Computed values

Task: estimate the DD-PBE0 result for Cl on O's site in amorphous InGaZnO4 (at an O site originally bonded to Zn at 1.97 Å, Ga at 2.01 Å, In at 2.11 Å, In at 2.54 Å) (remark: a learned potential made the glass; not checked against measurements; one site in one model).
Answer: reaction energy Er for occupying the vacant O site from ½Cl₂ (charge state going from 0 to +1, electron chemical potential at the CBM, negative if downhill) -1.50 eV and reaction energy Er for occupying the vacant O site from ½Cl₂ (charge state going from +2 to +1, electron chemical potential at the CBM, negative if downhill) -2.73 eV

Q: What does HSE06 on r²SCAN geometries give for ZnO (P63mc) with Sc on 6.25% of the Zn sites (2.6×10²¹ cm⁻³) (periodic array of neutral dopants, at the undoped r2SCAN lattice, no spin-orbit coupling) (remark: this method missed its lab check)?
A: The theoretical energy gap change due to doping, between the band edges of host character is -0.184 eV.

Q: What does PBE0-D3(BJ)/SMD//B3LYP-D4 give for H₂SO₅-mediated oxidation of the silicon model compound SiH(SiH₃)₂–H at the Si–H bond in aqueous solution (3 additional explicit water molecules, 1 M preassociated etchant, single-step oxidation) (remark: this method missed its lab check; B3LYP-D4 and ωB97M-V disagree, so the saddle may be misplaced)?
A: The activation free energy at 25 °C (largest rise from the reactants or any earlier minimum) is 113.6 kJ mol⁻¹ and the log10(k_Eyring/s⁻¹) per bond at 25 °C with 1 mol/L pre-associated etchant is -7.1.

Task: estimate the r2SCAN result for iridium monosilicide (Pnma) (remark: not checked against measurements).
Answer: bulk ballistic conductance per unit area along [001] at 300 K 0.318 ×10¹⁵ S/m²

Q: What does r²SCAN+rVV10 give for the reaction [S]* + AlMe3 → Me* + [S]AlMe2* (AlMe3 = trimethylaluminium) at a full inhibitor layer of butanethiol (bound by BuSH → C4H9* + S* + ½ H2; 2.7 per nm²) on bare tungsten(110) (simulation cell cross-section 1.48 nm²) (remark: not checked against measurements)?
A: The ΔE‡ relative to the separated reactants is 0.26 eV, the ΔE‡ (from the adsorbed state) is 1.22 eV, the reaction energy to the adsorbed products, relative to the separated reactants is 0.24 eV and the ΔEr for non-interacting reactants going to non-interacting products is 4.03 eV.

Q: What does rev-vdW-DF2 with HSE06 band edges give for Ta on Hf's site in 1T-HfS2 (P-3m1) (with the pure elements as reservoirs) (remark: not checked against measurements)?
A: The formation energy with the Fermi level at midgap is 1.75 eV and the equilibrium charge state for a mid-gap Fermi level is 1 e.

Q: What does transition-state theory on PBE0-D3(BJ) give for the gas-phase reaction ZrI4 + NH3 → ZrI3(NH2) + HI (remark: not checked against measurements; the saddle lies below the separated products; the barrier from the reactants' complex may be much higher)?
A: The lg(k′/s⁻¹) at 200 °C and 100 Pa coreactant partial pressure, pseudo-first-order is -3.8, the lg(k′/s⁻¹) at 300 °C and 100 Pa coreactant partial pressure, pseudo-first-order is -2.5 and the lg(k′/s⁻¹) at 400 °C and 100 Pa coreactant partial pressure, pseudo-first-order is -1.6.

Q: What does PBEsol give for wurtzite-structure Ga₀.₇₅Sc₀.₂₅N with 12.5% of its cation sites occupied by Gd (unstressed single-domain crystal, disorder represented by a single Ga₃₀Sc₁₂Gd₆N₄₈ quasirandom cell) (remark: not checked against measurements)?
A: The piezoelectric tensor element e33 is 2.14 C/m², the piezoelectric tensor element e31 is -0.61 C/m², the piezoelectric tensor element e15 is -0.25 C/m² and the substrate-clamped piezoelectric coefficient (e31,f) is -1.91 C/m².

Task: estimate the PBE0-D3(BJ) result for gaseous BiMe2(iBu).
Answer: shortest Bi–C bond distance between the central atom and a ligand 2.250 angstrom, longest Bi-C bond length, centre to ligand 2.273 angstrom, intrinsic atomic orbital (IAO) charge of the central Bi atom 0.69 e and q(Bi) of the central atom from Bader analysis 0.93 e

Task: estimate the PBE0-D3(BJ)/SMD//B3LYP-D4 result for the wet-etch step in which HF in water breaks the Ge-Sn bond of the GeSn cluster model GeH₂(OH)-SnH₃ (associative attack at 1 molar etchant, with 3 more water molecules included explicitly) (remark: this method missed its lab check).
Answer: reactant-complex free energy at 25 °C, referenced to the free reactants 11.2 kJ mol⁻¹, ΔG(separated reactants → TS1) for Ge-F formation with 4 H transfers at 25 °C 62.9 kJ mol⁻¹, G(first intermediate, adduct) − G(separated reactants) at 25 °C 16.0 kJ mol⁻¹, relative Gibbs energy of TS2 (Ge-Sn cleavage and H transfer, 25 °C, separated reactants = 0) 102.1 kJ mol⁻¹, second-intermediate free energy referenced to the free reactants (bond broken, entering group bonded to the centre, 25 °C) 96.9 kJ mol⁻¹ and relative Gibbs energy of the third transition state (hydrogen transfer, 25 °C, separated reactants = 0) 112.3 kJ mol⁻¹

Task: estimate the HSE06-D3(BJ)//r²SCAN+rVV10 with a ωB97M-V cluster correction result for the reaction SiHCl3(g) → SiHCl2* + Cl* (dissociative adsorption) at the two atoms of one dimer (bare Si and bare Si) on Si(001) 2×1 surface, H-terminated away from the reaction site, with one C atom in the nearest top-layer site of the same kind not bonded to the reaction site (periodic surface cell, 2.36 nm²) (remark: r2SCAN+rVV10 missed its lab check on barriers).
Answer: transition-state energy relative to the adsorbed state 0.30 eV, ΔETS with reactants at infinite separation as reference -0.28 eV, reverse activation energy 2.29 eV and energetic span δE, max(Ej − Ei) with state j after state i 0.30 eV

Q: What does optB88-vdW//rev-vdW-DF2 give for CH₃NCHO(a) → CH₃NCO(a) + H(a) on the Cu(111) facet (remark: not checked against measurements)?
A: The ΔE_rxn (species adsorbed separately) is 0.94 eV.

Task: estimate the transition-state theory on RPBE//r²SCAN+rVV10 result for the reaction N-H* + MoO2Cl2 → N-MoO2Cl* + HCl (first ligand exchange) on aminated monoclinic HfO2(001), with 3.8 bridging NH2 and 3.8 bridging OH per nm² (periodic surface cell, 1.06 nm²) (remark: r2SCAN+rVV10 missed its lab check on barriers; a higher saddle may lie on the way; a lower path may exist; the products lie above the transition state).
Answer: log10 of the reaction rate per free site in s⁻¹ from the gas at 1 Torr and 300 °C -9.4 and log10 of the reaction rate per free site in s⁻¹ from the gas at 1 Torr and 400 °C -7.8

Q: What does r²SCAN+rVV10 give for a loss peak (mostly the O-H stretch of hydrogen-bonded OH bonded to Si) in the infrared difference spectrum (after less before, reacting groups only, field normal to the surface, 20 cm-1 line width) of the step O-H* + O-SiH3* → (O)2SiH2* + H2 (earlier: SiH3(NiPr2) binds at O-H and loses NiPr2 as HNiPr2) on amorphous SiO2 with 4.1 OH per nm² (1.5 nm² cell) (remark: such values missed their lab check in r2SCAN+rVV10; one small patch, and a learned potential made the glass; the product may have lower forms)?
A: The band position (harmonic approximation) is 3684 cm-1.

Q: What does rev-vdW-DF2 give for substitutional Ta at the Mo site 4.6 Å below the Si-terminated (101̄1) surface of hexagonal MoSi₂ (remark: this method missed its lab check on pure metals)?
A: The substitution energy E_sub (Ta on the Mo site, elemental solid reference states) is 0.07 eV.

Task: estimate the LAK on r²SCAN geometries result for Ta-doped InGaZnO₄ (R3m, 25% of In sites substituted, 3.1×10²¹ cm⁻³) (Ga/Zn layer-ordered crystal, periodic neutral dopants, pristine r2SCAN cell, no SOC) (remark: the same calculation in HSE06 missed its lab check).
Answer: rigid-band blue shift of the absorption edge of the undoped host at the same electron density 1.960 eV, optical effective mass m*_opt from rigidly filling the undoped host's conduction band with as many electrons 0.646 m_0 and unscreened free-carrier plasma energy from rigid filling of the undoped host's conduction bands to the same electron concentration 2.56 eV